When TaNb3N4 [Pmm2] is calculated with DFT (PBE), the lowest optical phonon at the zone centre (negative if imaginary) is 122.8 cm⁻¹.
When L10 PdPt (-1.5% biaxial strain in the (001) plane) is calculated with EAM (force field), the lowest optical phonon at the zone centre (negative if imaginary) is 120.9 cm⁻¹.
When hcp yttrium (-1.5% uniaxial strain along [11-20]) is calculated with PET-OMat-S (machine-learned potential), the lowest optical phonon at the zone centre (negative if imaginary) is 75.57 cm⁻¹.
When RuZr6HfN8 [P2/m, monoclinic] is calculated with PET-OMat-S (machine-learned potential), the lowest optical phonon at the zone centre (negative if imaginary) is 64.32 cm⁻¹.
When lanthanum yttriate [P-3m1, trigonal] (+1% biaxial strain in the (10-10) plane, other dimensions held) is calculated with MACE-MPA-0 (machine-learned potential), the lowest optical phonon at the zone centre (negative if imaginary) is 63.34 cm⁻¹.
When CuAl2 [P-3m1, trigonal] (+2% biaxial strain in the (0001) plane) is calculated with EAM (force field), the lowest optical phonon at the zone centre (negative if imaginary) is 144.2 cm⁻¹.
We ran MACE-MPA-0 (machine-learned potential) on NiPb3P4 [I-42m] and found that its lowest optical phonon at the zone centre (negative if imaginary) is 41.48 cm⁻¹.
We ran PET-OMat-S+D3(BJ) (machine-learned potential) on In2Bi2Se3Te3 [Cm, monoclinic] and found that its lowest optical phonon at the zone centre (negative if imaginary) is -51.01 cm⁻¹.
We ran MACE-MPA-0 (machine-learned potential) on a 2D form of AgBP2S6 (+1.5% biaxial strain in its plane) and found that its lowest optical phonon at the zone centre (negative if imaginary) is 20.61 cm⁻¹.
When boron nitride [P-6m2, hexagonal] is calculated with r2SCAN+rVV10, the lowest optical phonon at the zone centre (negative if imaginary) is 47.28 cm⁻¹.
When NiPt2Fe2 [I4mm, tetragonal] is calculated with PET-OMat-S (machine-learned potential), the lowest optical phonon at the zone centre (negative if imaginary) is 77.71 cm⁻¹.
We ran DFT (PBEsol) on calcite-type aluminium orthoborate (-1.5% biaxial strain in the (0001) plane) and found that its lowest optical phonon at the zone centre (negative if imaginary) is 312.0 cm⁻¹, its mean electronic relative permittivity is 3.231, its long-wavelength refractive index (mean over directions) is 1.797 and its birefringence (extraordinary less ordinary index) is -0.069.